DFT results

Calculations on a surface Ti atom (bonded to H and 5 N; 0.1 Å below the adsorbate-free surface's top heavy atom; one of 2 alike) beside intact adsorbed SiH3Cl on bare TiN(100) surface (coverage 0.86 per nm²) with r2SCAN ΔSCF on r2SCAN+rVV10 geometries (remark: its lab check passed, but had no case like this; its calibration, in a metal, may not carry over; at best metastable, as a reacted form is lower) yield a binding energy of the Ti 2p3/2 photoemission line (zero at the Fermi level, calibrated using one measured line) of 454.72 eV. With HSE06 ΔSCF on r2SCAN+rVV10 geometries, we obtain for a surface Ti atom (bonded to 5 O, and to O of the adsorbate; 2.6 Å below the adsorbate-free surface's top heavy atom) beside intact adsorbed MeOH on chlorinated rutile TiO2(110), with 2.6 terminal Cl and 2.6 bridging Cl per nm² (coverage 0.87 per nm²) (remark: its lab check passed, but had no case like this; its calibration, in a metal, may not carry over; less sure, as electrons probably drifted into a level that the hole pulls down; less sure for a transition metal in a compound) a Ti 2p3/2 core ionization energy (relative to the vacuum level of the surface with no adsorbate, calibrated using one experimental peak) of 464.84 eV.